compound & space group & case & functional & result \\
\hline
MnNa₂H₆ & No. 225 & - & LDA & volume per atom 10 Å3/atom \\
VP₂O₇ & No. 1 & Cl substitutional on O (site 2 of 4), 1 in every 28 substituted & TASK & net magnetic moment of the simulation cell (spin only) 5 Bohr magnetons; largest single-site spin moment (m_max) 1.941 Bohr magnetons \\
GaHgTeI & No. 156 & 2D slab, 1L & r²SCAN+rVV10 & ΔEf -0.4 eV atom⁻¹ \\
Ca2AlSi & Amm2 & (010) surface, 15.5 Å film & r2SCAN & density of states within about 0.2 eV of the Fermi energy 0.401 states/eV per atom \\